1. AgCl4LiMn (Imma): r2SCAN+U m*_DOS (electrons) 0.42 m₀, CB effective density of states at 300 K 6.9e+18 cm⁻³, energy separation to the next conduction band of the same spin 0.37 eV, mh 3.6 m₀, hole density-of-states effective mass 3.2 m₀, VB effective density of states at 300 K 1.4e+20 cm⁻³
2. Ca2Ru2O7 (Ima2): r2SCAN meta-GGA m*_DOS (electrons) 3.1 m₀, CB effective density of states at 300 K 1.4e+20 cm⁻³, energy separation to the next conduction band of the same spin 0.00 eV, mh 5.4 m₀, hole density-of-states effective mass 7.9 m₀, VB effective density of states at 300 K 5.6e+20 cm⁻³